According to DFT-r2SCAN, TiRhPtGa [I$\bar{4}$m2, tetragonal] has an ε$_1$ at 633 nm of 18 and an imaginary part of the dielectric function at 633 nm of 23.
At the DFT-r2SCAN level, DyFe4Al8 [I4/mmm, #139] shows an ε$_1$ at 633 nm of 0.03 and an imaginary part of the dielectric function at 633 nm of 18.
At the DFT-r2SCAN level, NiRh$_5$S$_8$ [F$\bar{4}$3m, cubic] shows an ε$_1$ at 633 nm of 9.1 and an imaginary part of the dielectric function at 633 nm of 15.
At the DFT-r2SCAN level, Ba$_2$AgAu$_3$Ga$_4$ [P$\bar{4}$m2, tetragonal] shows an ε$_1$ at 633 nm of -12 and an imaginary part of the dielectric function at 633 nm of 19.